Simulation summary

With r²SCAN molecular dynamics, we obtain for the recoil ejection of Si from the surface of H-terminated Si₀.₅Ge₀.₅(100)-(2×1) (one H per dimer atom) (kick along the outward normal to the Si atom, which has 3 Si-Ge and 1 Si-Si bonds to the surface and lies 2.69 Å below the highest atom, 1.22 nm² cell at 0 K) (remark: not checked against measurements) an estimated residual outward kinetic energy of Si after escape, for a recoil energy of 11.6 eV of 0.25 eV and an estimated residual outward kinetic energy of Si after escape, for a recoil energy of 12.24 eV of 1.08 eV.